Computed values

PtIr9W2 (#123), neutral V_W, 48-atom host supercell, chemical potentials taken from the elemental phases by PET-MAD-S 1.6 (machine-learned potential) → defect formation energy 3.3 eV
LuLiTe2 (#164) by hybrid DFT (HSE06) → computed energy gap 1.7 eV
In2Hf6N(0001) surface (#164), film 10.2 angstroms in thickness by DFT (r2SCAN) → work function φ 4.3 eV
Hf2ZrSnSe8 (P2/m), neutral Sn-on-Hf antisite (site 2 of 2), 24-atom cell by HISS → density of electronic states g(E) within roughly 0.4 eV on either side of the Fermi level 0.091 states/eV per atom
ilmenite-type TiNiO3, La_Ti, 1/8 substitution by DFT (r2SCAN) (remark: not the ground state) → net spin magnetic moment per cell 15 μB, maximum atom-resolved spin moment 1.619 μB
HfSn3S5Se3 (Pm), sheet, 2 layers by r2SCAN+rVV10+SOC (remark: doubtful) → E_vac − E_CBM 5.7 eV
ordered AlP0.4As0.6 (#44) by r2SCAN+D3(BJ) (remark: doubtful: it includes the strain energy of another functional's geometry) → formation energy -0.7 eV per atom
Pd2AsSe (P21/c), (001) surface, 5.7 Å film by r2SCAN+rVV10 (remark: doubtful: the average over energy may be far from the value at the Fermi level itself, and can even change the other way) → density of electronic states g(E) within roughly 0.2 eV on either side of the Fermi level 0.520 states/eV per atom